{"formula": "NaLaPt2O6", "sg": "R3", "xc": "HSE06 with independent particles", "Abbe number on HSE06's bands": 16.8, "electronic permittivity by independent particles on HSE06's bands": 4.88, "absorption coefficient at 193 nm on HSE06's bands [per μm]": 109.14}
{"formula": "molybdic oxide", "sg": "Pc", "xc": "HSE06 with independent particles", "Abbe number on HSE06's bands": 15.8, "electronic permittivity by independent particles on HSE06's bands": 5.26, "absorption coefficient at 193 nm on HSE06's bands [per μm]": 112.22, "expt.": "MoO3 (Pnma): electronic permittivity 5.31"}